- double perovskite NiMnIn2O6 (10-1) surface: DFT-r2SCAN surface energy 1.6 J/m²
- Mg2ZnAs2 (P3m1): Boltzmann equation in r2SCAN off-diagonal share of the lattice thermal conductivity at room temperature from r2SCAN Boltzmann transport 11.92 %, ratio of maximum to minimum directional lattice thermal conductivity at room temperature from the Boltzmann transport equation with the r2SCAN functional 1.72, κ_lat along the lowest-conductivity axis (T = 300 K, BTE, r²SCAN) 1.21 W/m-K, average frequency-normalised phonon linewidth at room temperature (Boltzmann transport, r2SCAN) 4.09 %, average κL (r2SCAN, 300 K) 1.78 W/m-K
- calcium yttrium oxoborate (Cm): Boltzmann equation in r2SCAN off-diagonal share of the lattice thermal conductivity at room temperature from r2SCAN Boltzmann transport 34.00 %, lattice thermal conductivity anisotropy κ_max/κ_min at room temperature (r2SCAN) 1.4, lattice thermal conductivity along the least conductive direction at room temperature (r2SCAN) 1.59 W/m-K, r2SCAN average phonon linewidth-to-frequency ratio at room temperature 5.7 %, isotropic average of the lattice thermal conductivity tensor at room temperature (Boltzmann transport, r2SCAN meta-GGA) 1.83 W/m-K [measured: thermal conductivity = 2.6 W/(m K) (single crystal, along X, 293 K, along dielectric axis X)]
- Cu2HgSiSe3S (Cm): r2SCAN+rVV10 magnetic moment per atom 0.0 μB per atom